Relaxed structures from a DFT study of the gas-phase ligand exchange Cu(acac)2 + Si2H6 → CuH(acac) + CH3C(O)CHC(CH3)OSiH2SiH3; acac: acetylacetonate

They can include metastable forms and fragments. Learned potentials proposed many of the starting structures.

The products' complex (10 C, 1 Cu, 20 H, 4 O and 2 Si atoms, doublet), relaxed in ωB97X-D3(BJ):
37
pbc="F F F"
Cu -0.908 0.681 0.898
C 2.117 -1.095 0.214
H 3.053 -1.4 -0.279
H 2.251 -1.098 1.302
H 1.341 -1.825 -0.06
C 1.726 0.261 -0.292
O 1.576 0.297 -1.606
C 1.585 1.333 0.549
H 1.765 1.163 1.612
C 1.431 2.712 0.093
C 1.501 3.794 1.14
H 0.653 3.663 1.832
H 2.426 3.7 1.731
H 1.451 4.782 0.667
O 1.251 2.996 -1.094
C -0.895 -3.061 2.953
H -1.599 -2.752 3.741
H -1.123 -4.088 2.639
H 0.115 -3.025 3.389
C -0.971 -2.067 1.815
O -0.713 -0.869 2.125
C -1.303 -2.538 0.521
H -1.511 -3.602 0.408
C -1.354 -1.741 -0.629
C -1.653 -2.365 -1.969
H -1.892 -3.434 -1.893
H -0.779 -2.23 -2.624
H -2.493 -1.828 -2.435
O -1.136 -0.482 -0.654
Si -1.386 2.092 -1.77
H -1.378 2.121 -0.258
H -1.49 3.526 -2.152
H -2.635 1.406 -2.185
Si 0.544 1.144 -2.651
H 0.122 0.019 -3.537
H 1.329 2.057 -3.508
H -1.017 1.752 1.967
